Simulation summary

We ran r²SCAN+rVV10 on a free-standing (001) film of 8 cation layers cut from monoclinic (P21/c) HfO2 (with 2 × (O replaced by 2 F) on each face per 26 Å² cell) (remark: not checked against measurements) and found that its surface energy per unit area (mean of both faces, relative to the crystal and free HF and H2O at 0 K) is -0.9 J m-2, its energy measured from bulk monoclinic (P21/c) and reservoirs of free HF and H2O at 0 K is -193.5 meV per cation, its substitution energy per O replaced with 2 F, relative to the clean slab, with HF as reactant and H2O as by-product (negative if exothermic) is -2.452 eV, its size of the vacuum-level shift from one face to the other is 0.00 eV and its change in ionization potential relative to the bare film (from the bulk VBM, averaged over both surfaces) is 1.73 eV.
We ran one-shot HSE06 on r²SCAN+rVV10 orbitals and geometries on a free-standing (010) film of 6 cation layers cut from polar orthorhombic (Pca21) ZrO2 (polar axis c, with 2 HCl taken up on each face per 27 Å² cell) (remark: not checked against measurements) and found that its surface energy per unit area (mean of both faces, relative to the crystal and free HCl at 0 K) is -0.2 J m-2, its relative energy (references: bulk monoclinic P21/c and free HCl, 0 K) is 9.8 meV per cation, its ΔE_bulk of the parent phase relative to the m-phase (P21/c) is 62.4 meV per cation and its average adsorption energy E_ads per HCl molecule, referenced to the clean slab (negative if favourable) is -1.621 eV.
When an isolated slab with 8 metal-atom layers built from bulk P21/c Hf0.5Zr0.5O2 in the (110) orientation (Hf planes alternating with Zr planes, H2O coverage: 5 per 38 Å² cell on each face) is calculated with r²SCAN+rVV10 (remark: this method missed its lab check), the surface energy per unit area (mean of both faces, relative to the crystal and free H2O at 0 K) is -0.9 J m-2 and the average adsorption energy E_ads per H2O molecule, referenced to the clean slab (negative if favourable) is -1.293 eV.